Calculated properties

Within HSE12, orthorhombic SrAl2Te4 (Cccm) is found to have a calculated band gap E_g of 2.49 eV.
orthorhombic LiAuO2 (Cmcm) was studied in AK13, where its average high-frequency dielectric constant equals 4.440 and its long-wavelength index of refraction (isotropic average) equals 2.107.
Within r2SCAN0, rhombohedral CdZnS2 (R3m) (-0.8% [0001] uniaxial strain) is found to have a calculated band gap E_g of 3.43 eV.
trigonal MgHg2Cd3S3Te3 (P31m) was studied in LDA, where its polycrystalline transverse sound velocity equals 1.536 km s⁻¹ and its θ_D from the mean sound velocity equals 169.7 K.
Within optB88-vdW, AuGaSSe (R3m) (on the lattice of InGaSSe) is found to have an electronic DOS in a window of about ±0.2 eV centered on the Fermi energy of 0.602 states/eV per atom.
SrSb2SnO6 (R3) (+4.5% uniaxial strain along [0001]) was studied in r2SCAN (remark: doubtful), where its energy relative to the unstrained structure equals 6.417 meV per atom and its uniaxial stress (tension positive) equals 2.539 GPa.
Within r2SCAN, tetragonal In4As3Sb (P-4m2) is found to have a heat of formation of -0.34 eV per atom.
stannite Cu2HgGeS4 (I-42m) (+2.25% shear strain between [001] and [110]) was studied in r2SCAN, where its energy relative to the unstrained structure equals 1.214 meV per atom and its shear stress τ equals 0.866 GPa.
Within PBEsol, BaAu2SiSe4 (I222) is found to have a heat of formation of -0.72 eV per atom.
tetragonal AuAg2Zn (P4/mmm) was studied in r2SCAN+SOC, where its electronic DOS in a window of about ±0.2 eV centered on the Fermi energy equals 0.273 states/eV per atom and its Fermi-surface average of v_F equals 11.17 10⁵ m/s.
tetragonal Li2HgGeTe4 (I-42m) was studied in r2SCAN (remark: without LO-TO splitting), where its ω_max(Γ) equals 336 cm-1.
tetragonal GaScIn2N4 (I4/mmm) (under 8 GPa pressure) was studied in HSE06 (remark: without LO-TO splitting), where its ω_max(Γ) equals 636 cm-1.
orthorhombic PtGeSi (Imm2) was studied in PBEsol, where its heat of formation equals -0.11 eV per atom.
Within HSE06, Sr2Y2O5 (C2/m) (on the lattice of Sr2Sc2O5) is found to have a calculated band gap E_g of 4.52 eV.
Within PET-OMat-S+D3(BJ) (machine-learned potential), rhombohedral TiSi4C5 (R3m) is found to have an incompressibility of 202 GPa.
orthorhombic Y2Ir2Li (Immm) was studied in PET-OMat-S (machine-learned potential) (remark: without LO-TO splitting), where its ω_max(Γ) equals 453 cm-1.
Within PBE0, monoclinic SrCaYAgSe4 (P2/m) ((001) biaxial strain, ε = -1.6%) is found to have a calculated lowest direct bandgap of 2.831 eV.
Within PET-OMat-S (machine-learned potential), tetragonal PdNi3Ge2 (P4mm) is found to have a wavenumber of the lowest-lying optical phonon at the Brillouin zone centre (negative if imaginary) of 88.04 cm-1.
Within r2SCAN, wurtzite beryllium selenide is found to have a max. Γ phonon freq. (computed cell) of 563.2 cm-1.
Sc3CoNiZn (I4/mmm) was studied in PBEsol, where its electronic DOS in a window of about ±0.4 eV centered on the Fermi energy equals 0.674 states/eV per atom, its Voigt–Reuss–Hill shear modulus equals 45.28 GPa, its aggregate Young's modulus Y (VRH) equals 119.1 GPa, its max. Γ phonon freq. (computed cell) equals 283.1 cm-1, its mixing enthalpy with respect to P4/mmm Sc3Co2Zn and P4/mmm Sc3Ni2Zn equals 3.498 meV per atom and its polycrystalline Poisson's ratio ν (Hill average) equals 0.315.
monoclinic Cu3AlNi2O6 (C2/m) was studied in PBEsol+U, where its electronic DOS in a window of about ±0.4 eV centered on the Fermi energy equals 0.343 states/eV per atom, its spin polarization near E_F equals 90.03 % and its largest atomic spin magnetic moment equals 1.506 μ_B.
Within HSE06, Ca6SnPbNF (F-43m) is found to have a calculated lowest direct bandgap of 0.639 eV.
Within rVV10, monoclinic In3AlS6 (Cm) is found to have a wavenumber of the lowest-lying optical phonon at the Brillouin zone centre (negative if imaginary) of -41.01 cm-1.
Within vdW-DF-cx, rhombohedral Sr2AsBr (R-3m) ((0001) biaxial strain, ε = +1.2%) is found to have an energy relative to the unstrained structure of 1.684 meV per atom and a mean in-plane stress (negative in compression) of 0.734 GPa.